4-cation-layer free-standing (111) slab of cubic P-43m ZrO2, bare, held to its symmetry / PBEsol on r2SCAN+rVV10 geometries (remark: not checked against measurements) / energy of the crystal that it was cut from relative to the bulk monoclinic (P21/c) phase: 100.1 meV per cation
free-standing Hf0.5Zr0.5O2 slab (parent phase: tetragonal P42/nmc, orientation: (112), cation layers: 8), indexed on a 3.6 × 3.6 × 5.2 Å cell, Hf and Zr in alternate planes, with 1 × (O replaced by 2 Cl) on each face per 37 Å² cell / r2SCAN on r2SCAN+rVV10 geometries (remark: not checked against measurements) / energy of the crystal that it was cut from relative to the bulk monoclinic (P21/c) phase: 114.1 meV per cation
freestanding (001)-oriented HfO2 thin film 6 cation layers thick, cut from the ferroelectric orthorhombic Pca2_1 phase, polar axis c, in-plane lattice relaxed, with areas as cut, bare, faces named by its polarization as cut / r2SCAN+rVV10 (remark: not checked against measurements) / energy of the crystal that it was cut from relative to the bulk monoclinic (P21/c) phase: 44.8 meV per cation